First-principles data

Calculations on a parallel bilayer of PtS2 on GaS midway between AbbA BcA and AbbA CaB stacking (stacking listed bottom to top, anions in uppercase, layers strained to a common in-plane lattice constant) with r²SCAN+rVV10 (remark: not checked against measurements) yield a total energy with respect to AbbA BcA stacking of 17.46 meV per unit cell, an interlayer separation measured between the facing planes of atoms of 3.199 Å and an electrostatic potential difference (vacuum above minus vacuum below) of -124.3 mV.